{"compound": "Al4NPAs2", "space_group": "No. 8", "system": "point defect Sb_P, 1 of 4 replaced", "method": "DFT (PBE)", "calculated gap between the highest occupied and lowest unoccupied levels [eV]": 0.027}